With rev-vdW-DF2//r2SCAN+rVV10, we obtain for the reaction WF6 → WF6* (between the inhibitors) at a full inhibitor layer of acetylacetone (enol) (bound by Hacac → C5H7O2* + ½ H2; 3.4 per nm²), less one molecule per cell, on bare TiN(100) (1.78 nm² cell) (remark: not checked against measurements; its electronic state is in doubt; the adsorbed precursor is ionized, so this holds only at about one per cell; the top may be a constrained point on the way into the layer) a barrier height measured from the adsorbed state of 0.45 eV.

With transition-state theory on r2SCAN+rVV10, we obtain for H2 adsorbed on a full inhibitor layer of butylphosphonic acid (bound by BuPO3H2 + OH* → PC4H10O3* + H2O; 5.4 per nm²) on amorphous Al2O3 with 7.2 OH per nm² (1.11 nm² cell, gas at 10 Pa) (remark: this method missed its lab check on layers' densities and losses; one patch of a glass that a learned potential made; the reference surface relaxed to a lower form; the slab has a lower form) a log10(θ) at adsorption-desorption equilibrium for the intact molecule, 250 °C, reactions ignored of -7.9.

With HSE06 hybrid DFT, we obtain for an O atom (bonded to 3 Hf at 2.05 to 2.14 Å; 3.8 Å from the defect's centre; 4.1 Å into the amorphous HfO2 from the interface) at interstitial H (charge -1; 4.2 Å into the amorphous HfO2 from the interface) in a stack of amorphous Al2O3 with an amorphous HfO2 overlayer (remark: one small model of the interface; includes a wider rearrangement of the stack) a ground-state O partial charge from intrinsic atomic orbitals of -0.76 e.

With r2SCAN ΔSCF on r2SCAN+rVV10 geometries, we obtain for a C atom (bonded to O, and to Ni of the surface) of intact adsorbed CO on bare NiAl(110) (coverage 1.08 per nm²) (remark: its lab check passed, but had no case like this) a C 1s core-electron binding energy (CEBE) from EF on a scale anchored to one measured line of 286.17 eV.

Calculations on m-phase HfO2 (space group P21/c) with 12.5% Ce on the cation sublattice in a clustered, adjacent-site configuration (Hf28Ce4O64 supercell, cell shape and volume relaxed to zero stress) with DFT (PBEsol) yield a tr(ε^S)/3 (static, relative) of 20.3, a smallest principal value of εr^S (static) of 17.1, an intermediate principal clamped static permittivity ε^S of 20.6 and a largest principal static relative permittivity ε^S of 23.1.

With DFT (PBEsol), we obtain for B in an interstitial position in quartz (silicon(IV) oxide) [P3221] (in the energetically most favorable arrangement on its migration route) (remark: a rival form or path lies close; not checked against measurements) a lowest diagonal component of the elastic dipole tensor in its principal axes, for charge state +3 and a Fermi level at the valence band edge (positive if it swells the crystal) of -3.0 eV, a P2 (principal elastic dipole components ordered P1 ≤ P2 ≤ P3, positive = expansive), q = +3, EF = E_VBM of -1.8 eV and a highest elastic dipole principal value for the defect with charge +3, Fermi level at the top of the valence band (expansion positive) of -1.0 eV.

Calculations on lanthanum monobismuthide [Fm-3m] (r2SCAN-optimized geometry) with PBEsol + Boltzmann transport with a constant mean free path (remark: not checked against measurements; without dispersion, so weakly bound layers or chains may lie too far apart) yield a Δρ⊥/ρ0 (orbital, averaged over three axes, Bλ = 100 T·nm) of 3.4 %, a Δρ⊥/ρ0 (orbital, averaged over three axes, Bλ = 1000 T·nm) of 140 %, an orbital Δρ/ρ (B ∥ I, three-axis average, Bℓ = 100 T nm) of 0.30 % and an orbital Δρ/ρ (B ∥ I, three-axis average, Bℓ = 1000 T nm) of 2.7 %.

With r2SCAN-D4//ωB97X-D3(BJ), we obtain for the RuF4⁻ + F dissociation channel of electron attachment to an isolated RuF5 molecule (remark: not checked against measurements) a thermodynamic threshold energy at 0 K of -0.98 eV.

With PBEsol (partly with r2SCAN force constants) + T-matrix and Boltzmann transport, we obtain for interstitial B in wurtzite AlN [P63mc] (charge +1, no free-carrier scattering, 1e20 defects/cm³) (remark: the same calculation in r2SCAN missed its lab check on dopants that give free carriers; the defect's scattering is probably a little low) a 300 K lattice thermal conductivity k⊥c of 146 W/mK and a κL ∥ c at room temperature of 135 W/mK.

Calculations on an isolated pair of neutral O and Pt atoms (lowest electronic state found, head-on collision, by centre-of-mass energy) with scalar-relativistic r2SCAN (remark: not checked against measurements) yield a minimum internuclear distance at a collision energy of 300 eV of 0.688 Å, a minimum internuclear distance at a collision energy of 1000 eV of 0.4897 Å and a minimum internuclear distance at a collision energy of 3000 eV of 0.3316 Å.

With r2SCAN-D4//ωB97X-D3(BJ), we obtain for Br⁻ production by DEA to gas-phase RuBr3 with RuBr2 as the neutral fragment (remark: not checked against measurements) a thermodynamic threshold energy at 0 K of -0.94 eV.

Calculations on substitutional Ag on the Ga site in beta-gallium sesquioxide [C2/m] (6-fold O-coordinated Ga site, mean distance 2.00 Å, total magnetic moment 2 μB for q = 0 and 1 μB for q = -1) with r2SCAN + one-dimensional multiphonon theory with HSE06 coupling (remark: from an extrapolated curve; depends on where the coupling is taken; such values missed their lab check badly, and real capture can be far faster) yield a direct multiphonon electron capture cross-section at room temperature, charge state 0 of 4e-16 cm².